DFT results

BeGeN2 (space group P-4m2), carriers: holes by PBEsol, with the gap widened to HSE06's -> ion-clamped dielectric constant (Eg increased to the HSE06 value) 4.8, total (electronic + ionic) dielectric constant with the gap shifted to that of HSE06 9.2
Zn4SiO6 (space group I-4), carriers: electrons by PBEsol, with the gap widened to HSE06's -> ion-clamped dielectric constant (Eg increased to the HSE06 value) 3.5, total (electronic + ionic) dielectric constant with the gap shifted to that of HSE06 10.7
ZnBe3Se4 (space group P3m1), carriers: holes by PBEsol, with the gap widened to HSE06's -> ion-clamped dielectric constant (Eg increased to the HSE06 value) 5.7, total (electronic + ionic) dielectric constant with the gap shifted to that of HSE06 7.7
2H-LiTaSe2, carriers: holes by PBEsol, with the gap widened to HSE06's -> ion-clamped dielectric constant (Eg increased to the HSE06 value) 11.4, total (electronic + ionic) dielectric constant with the gap shifted to that of HSE06 14.6
BN (space group P-6m2), carriers: holes by PBEsol, with the gap widened to HSE06's -> ion-clamped dielectric constant (Eg increased to the HSE06 value) 3.5, total (electronic + ionic) dielectric constant with the gap shifted to that of HSE06 4.8
AlSiCN (space group P3m1), carriers: electrons by PBEsol, with the gap widened to HSE06's -> ion-clamped dielectric constant (Eg increased to the HSE06 value) 5.2, total (electronic + ionic) dielectric constant with the gap shifted to that of HSE06 9.2
BSe (space group P-3m1), carriers: electrons by PBEsol, with the gap widened to HSE06's -> ion-clamped dielectric constant (Eg increased to the HSE06 value) 6.7, total (electronic + ionic) dielectric constant with the gap shifted to that of HSE06 6.9
ordered Cd0.5Zn0.5Se0.5S0.5 (space group R3m) by PBEsol, with the gap widened to HSE06's -> ion-clamped dielectric constant (Eg increased to the HSE06 value) 6.1, total (electronic + ionic) dielectric constant with the gap shifted to that of HSE06 10.1
Na2PtH4 (space group I4/mmm), carriers: electrons by PBEsol, with the gap widened to HSE06's -> ion-clamped dielectric constant (Eg increased to the HSE06 value) 3.3, total (electronic + ionic) dielectric constant with the gap shifted to that of HSE06 6.5
YAg3Te3 (space group R-3) by PBEsol, with the gap widened to HSE06's -> ion-clamped dielectric constant (Eg increased to the HSE06 value) 9.9, total (electronic + ionic) dielectric constant with the gap shifted to that of HSE06 18.5
α-SnSe (space group Pnma), carriers: electrons by PBEsol, with the gap widened to HSE06's -> ion-clamped dielectric constant (Eg increased to the HSE06 value) 14.1, total (electronic + ionic) dielectric constant with the gap shifted to that of HSE06 26.5
chalcopyrite BeSiN2, carriers: holes by PBEsol, with the gap widened to HSE06's -> ion-clamped dielectric constant (Eg increased to the HSE06 value) 4.1, total (electronic + ionic) dielectric constant with the gap shifted to that of HSE06 8.2
WMoTe2Se2 (space group P-6m2), carriers: holes by PBEsol, with the gap widened to HSE06's -> ion-clamped dielectric constant (Eg increased to the HSE06 value) 14.6, total (electronic + ionic) dielectric constant with the gap shifted to that of HSE06 15.5
ordered Cd0.25Zn0.75Se (space group P63mc), carriers: electrons by PBEsol, with the gap widened to HSE06's -> ion-clamped dielectric constant (Eg increased to the HSE06 value) 6.2, total (electronic + ionic) dielectric constant with the gap shifted to that of HSE06 9.2
PbSb2O6-type CaSb2O6 (space group P-31m), carriers: electrons by PBEsol, with the gap widened to HSE06's -> ion-clamped dielectric constant (Eg increased to the HSE06 value) 3.1, total (electronic + ionic) dielectric constant with the gap shifted to that of HSE06 8.9
Cu2ZnHfTe4 (space group P-42m), carriers: holes by PBEsol, with the gap widened to HSE06's -> ion-clamped dielectric constant (Eg increased to the HSE06 value) 7.8, total (electronic + ionic) dielectric constant with the gap shifted to that of HSE06 8.6
GeSiC2 (space group P-4m2), carriers: electrons by PBEsol, with the gap widened to HSE06's -> ion-clamped dielectric constant (Eg increased to the HSE06 value) 6.9, total (electronic + ionic) dielectric constant with the gap shifted to that of HSE06 10.1
KYTe2 (space group R-3m), carriers: electrons by PBEsol, with the gap widened to HSE06's -> ion-clamped dielectric constant (Eg increased to the HSE06 value) 6.2, total (electronic + ionic) dielectric constant with the gap shifted to that of HSE06 14.3
ZnGa2SiSb4 (space group I-42m), carriers: both by PBEsol, with the gap widened to HSE06's -> ion-clamped dielectric constant (Eg increased to the HSE06 value) 13.7, total (electronic + ionic) dielectric constant with the gap shifted to that of HSE06 14.6
PrBiO3 (space group R3c) by PBEsol, with the gap widened to HSE06's (remark: 4f levels left out) -> ion-clamped dielectric constant (Eg increased to the HSE06 value) 4.9, total (electronic + ionic) dielectric constant with the gap shifted to that of HSE06 20.1
HfBr2 (space group P63/mmc), carriers: holes by PBEsol, with the gap widened to HSE06's -> ion-clamped dielectric constant (Eg increased to the HSE06 value) 8.8, total (electronic + ionic) dielectric constant with the gap shifted to that of HSE06 9.0
Rb2Sn2S3 (space group I213) by PBEsol, with the gap widened to HSE06's -> ion-clamped dielectric constant (Eg increased to the HSE06 value) 4.9, total (electronic + ionic) dielectric constant with the gap shifted to that of HSE06 9.4
ordered AgGa0.5Al0.5O2 (space group P-3m1) by PBEsol, with the gap widened to HSE06's -> ion-clamped dielectric constant (Eg increased to the HSE06 value) 5.2, total (electronic + ionic) dielectric constant with the gap shifted to that of HSE06 10.1
2H-MoSe2 (space group P63/mmc) by PBEsol, with the gap widened to HSE06's -> ion-clamped dielectric constant (Eg increased to the HSE06 value) 11.9, total (electronic + ionic) dielectric constant with the gap shifted to that of HSE06 12.2
Th3P4-type Ti3N4 (space group I-43d), carriers: electrons by PBEsol, with the gap widened to HSE06's -> ion-clamped dielectric constant (Eg increased to the HSE06 value) 16.0, total (electronic + ionic) dielectric constant with the gap shifted to that of HSE06 63.7
Y2TeS2 (space group Immm), carriers: holes by PBEsol, with the gap widened to HSE06's -> ion-clamped dielectric constant (Eg increased to the HSE06 value) 6.1, total (electronic + ionic) dielectric constant with the gap shifted to that of HSE06 14.6
CdBeTe2 (space group P-4m2), carriers: holes by PBEsol, with the gap widened to HSE06's -> ion-clamped dielectric constant (Eg increased to the HSE06 value) 7.0, total (electronic + ionic) dielectric constant with the gap shifted to that of HSE06 9.7
ordered In0.4Al0.6Sb (space group C2), carriers: electrons by PBEsol, with the gap widened to HSE06's -> ion-clamped dielectric constant (Eg increased to the HSE06 value) 11.0, total (electronic + ionic) dielectric constant with the gap shifted to that of HSE06 12.7
PtGeS (space group P213), carriers: both by PBEsol, with the gap widened to HSE06's -> ion-clamped dielectric constant (Eg increased to the HSE06 value) 16.2, total (electronic + ionic) dielectric constant with the gap shifted to that of HSE06 22.1
BeP2 (space group C2/c), carriers: electrons by PBEsol, with the gap widened to HSE06's -> ion-clamped dielectric constant (Eg increased to the HSE06 value) 8.8, total (electronic + ionic) dielectric constant with the gap shifted to that of HSE06 9.0
Cu2InGaO4 (space group P-3m1) by PBEsol, with the gap widened to HSE06's -> ion-clamped dielectric constant (Eg increased to the HSE06 value) 4.9, total (electronic + ionic) dielectric constant with the gap shifted to that of HSE06 9.4
Zn2BeSe3 (space group Cmc21), carriers: electrons by PBEsol, with the gap widened to HSE06's -> ion-clamped dielectric constant (Eg increased to the HSE06 value) 5.8, total (electronic + ionic) dielectric constant with the gap shifted to that of HSE06 8.4